First-principles data

## gallium selenide, point defect V_Se^0 in a sheet, 36-atom cell
HSE06@PBE results
remark: doubtful: differences from other cells or methods may come from unequal k-meshes, smearings or other settings
electron affinity (EA): 4.50 eV

## LuAl3O6 in R3, point defect Hg_Al (site 1 of 3), 1 in 12
r²SCAN results
remark: doubtful: it includes the strain energy of another functional's geometry
substitution energy: 9.53 eV

## PtNiSi in F-43m, (110) surface, 9.7 Å film
PET-OMat-S (machine-learned potential) results
surface energy: 1.47 J m-2

## Mg2ZnS3 in P-3m1, point defect Au_Zn, 1 in 4
r²SCAN results
remark: doubtful
net μ_spin per cell: 0.333 μ_B
maximum local spin moment: 0.104 μ_B

## RuNi in P4/mmm, (110) surface, 9.1 Å film
GGA-PBEsol results
near-Fermi-level density of states (DOS, window half-width ≈ 0.2 eV): 1.505 states/eV per atom

## rutile MoO2 in P42/mnm, neutral Mo vacancy, 24-atom cell
GGA-PBE results
average outward breathing displacement of the defect's nearest neighbours: 0.246 Å
largest displacement of a host atom: 0.321 Å

## CoNiGeSi in Pmm2
PET-OMat-S (machine-learned potential) results
remark: doubtful: it relaxed to a cell whose proportions differ from the given one's by over 8%
GH: 46.95 GPa
VRH Young's modulus: 128.6 GPa
Poisson's ratio (Hill): 0.370
vL (polycrystal): 5.550 km/s
vt (polycrystal): 2.522 km/s
Debye temperature from elastic wave velocities: 366.9 K

## beta-silicon nitride, point defect Li_i^0, 28-atom cell
GGA-PBE results
remark: doubtful
computed largest gap near EF: 4.273 eV
computed E_LUMO − E_HOMO: 0.000 eV
measured: undoped Si3N4 (amorphous): band gap 5.0 eV (298 K)

## Sc2GaAlN4 in Cm
r²SCAN results
direction-averaged hole mass mh (harmonic mean): 0.453 m_e
GH: 140.7 GPa
VRH Young's modulus: 347.5 GPa
max. Γ phonon freq. (computed cell): 706.2 cm⁻¹
Poisson's ratio (Hill): 0.235
vL (polycrystal): 9.061 km/s

## praseodymium oxyselenide in P-3m1, (11-20) surface, 3.9 Å film
GGA-PBEsol results
E_vac − EF: 2.93 eV

## RbGaF4, film, in (100) orientation,, about 7 Å thick (on the ordered crystal's own axes), with Br for the outermost F
HSE06@PBE results
computed bandgap: 5.49 eV

## rhodium germanide in P63mc, (11-20) surface, 5.6 Å film
DFT-LDA results
E_vac − EF: 4.66 eV

## YB6 in Pm-3m, Ca substituting for Y, 1 in 4
DFT-LDA results
near-Fermi-level density of states (DOS, window half-width ≈ 0.4 eV): 0.109 states/eV per atom

## ordered InTe0.5Se0.5 in P63mc
r2SCAN+D3(BJ) results
electron effective mass m*: 0.10 m_e

## ordered NiS0.5Se0.5 in P4mm, ultrathin sheet, 2 layers
rev-vdW-DF2 results
near-Fermi-level density of states (DOS, window half-width ≈ 0.2 eV): 1.215 states/eV per atom

## Ba2TiPbO6 in Fm-3m, point defect Y_Ba, 1 in 6
GGA-PBEsol results
computed largest gap near EF: 1.058 eV
computed E_LUMO − E_HOMO: 0.000 eV